Simulation summary

Task: estimate the vdW-DF2 result for a substitutional In impurity at the Ge site in Cu9Al2Ge (P4/mmm) (1 in every 4 substituted).
Answer: substitution energy -0.05 eV

Task: estimate the HSE06 result for a neutral Cu vacancy (site 3 of 5) in LaCu10In (Pmmm) (24-atom supercell, elemental reference states) (remark: doubtful: it includes the strain energy of another functional's geometry).
Answer: formation energy 0.63 eV

Task: estimate the PBEsol result for copper germanium sulfide (Cmc21).
Answer: volume 17.9 Å³ per atom

Q: What does r2SCAN give for Sr2Pd4As3 (100) (I-4m2) (8.5 Å thick film) (remark: doubtful)?
A: The density of states within about 0.2 eV of the Fermi level is 0.469 states/eV per atom.